amorphous 1:3:2 indium-gallium-zinc oxide, Ga atom (bonded to 5 O at 1.87 to 2.03 Å), defect-free, quenched sample 1; LAK on r2SCAN geometries (remark: such values missed their lab check; a learned potential made the glass); gallium-71 quadrupolar coupling C_Q: -10.9 MHz
Si–Si scission by 2 HF(aq) in Si(OH)₃-SiH₃ (Si cluster model), 3 further explicit waters, etchant at 1 mol/L, its parts already together, associative path; B3LYP-D4/C-PCM (remark: this method missed its lab check); ΔG at 25 °C from the lower to the upper of the two points defining the ωB97M-V barrier: 97.0 kJ/mol